Calculated properties

AlAu6In3 in P2_1/m, No. 11
functional: r²SCAN
mean atomic volume: 20 Å³ per atom

Ba2Be2O6Pu in R-3m, No. 166
functional: r²SCAN
formation energy relative to the convex hull: 46 meV/atom
cohesive energy: 5.98 eV atom⁻¹
density: 6.60 g/cm³
DFT+SOC formation energy: -3.096 eV atom⁻¹

Ba2BiPd3Sn4 in P-4m2, No. 115
functional: r²SCAN
main component V_zz of the EFG tensor at Ba: -5.01 ×10²¹ V/m²
EFG asymmetry parameter η at the Ba site: 0.54
absolute value of the nuclear quadrupole coupling constant of barium: 28.6 MHz
Ba NQR frequency ν_NQR (highest line): 15.0 MHz
main component V_zz of the EFG tensor at Bi: -43.4 ×10²¹ V/m²
EFG asymmetry parameter η at the Bi site: 0.00

La3GdZr4O14 in R-3m
functional: r²SCAN
hole effective mass in the ab plane: 2.0 m_0
m_h* (∥ c): 2.5 m_0

Cu3Ga7 in Im-3m
functional: r²SCAN
formation energy per atom: 0.0 eV atom⁻¹

Cl4CsLiSr in P2_1/m, No. 11
functional: HSE06
calculated minimum direct band gap: 6.50 eV
calculated fundamental gap including spin–orbit effects: 6.49 eV

Br8In2NpPb in P2/m, No. 10
functional: r2SCAN+U
depth of the other spin channel's band edge below the valence band maximum: 0.09 eV
opposite-spin conduction band edge above the CBM: 0.99 eV

Cl2Cs2I2Pu in I4/mmm, No. 139
functional: HSE06
calculated electronic band gap: 1.2 eV

PbFeP2O7 in P21/c
functional: r2SCAN+U
average Bader volume of Pb: 21.0 Å3
average Bader volume of Fe: 10.9 Å3
average Bader volume of P: 2.8 Å3
average Bader volume of O: 15.2 Å3

AuRbS in Cmcm, No. 63
functional: r2SCAN+rVV10
calculated electronic band gap: 2.3 eV

RbInGa2Br8 in P-3
functional: r2SCAN+rVV10
energy offset between the first and second valence bands: 0.95 eV

Al2GaLaPd4 in R-3m, No. 166
functional: r²SCAN
Fermi-level DOS projected onto La 5d orbitals (per eV per La atom): 0.79
Fermi-level DOS projected onto La 4f orbitals (per eV per La atom): 0.076
Fermi-level DOS projected onto Pd 4d orbitals (per eV per Pd atom): 0.20
Fermi-level DOS projected onto Ga 4s orbitals (per eV per Ga atom): 0.069
Fermi-level DOS projected onto Ga 4p orbitals (per eV per Ga atom): 0.33
Fermi-level DOS projected onto Al 3p orbitals (per eV per Al atom): 0.43

Ag3HfLiTe4 in P-43m, No. 215
functional: r2SCAN+rVV10
formation energy per atom: -0.5 eV atom⁻¹

SnGe3Se4 in Pm
functional: r2SCAN+rVV10
mean atomic volume: 25 Å³ per atom

BaGdO3 in R-3c, No. 167
functional: r²SCAN
absolute value of the nuclear quadrupole coupling constant of gadolinium: 128 MHz
Gd NQR frequency ν_NQR (highest line): 64.0 MHz
main component V_zz of the EFG tensor at O: 4.91 ×10²¹ V/m²
EFG asymmetry parameter η at the O site: 0.17
absolute value of the nuclear quadrupole coupling constant of oxygen: 3.04 MHz
O NQR frequency ν_NQR (highest line): 0.907 MHz

C8H6BrNS in P212121
functional: r2SCAN+rVV10
S 3p orbital occupancy per atom: 3.8
S 3p-band center vs. VBM (occupied states): -3.71 eV
Br 4p orbital occupancy per atom: 5.0
Br 4p-band center vs. VBM (occupied states): -2.87 eV